Simulation summary

formula, space group, system, functional, lowest ω_opt(Γ) (< 0 if imaginary) [cm^-1]
Al5AsSb4, R3m, +1% uniaxial strain along [1-100], HSE06, 41.07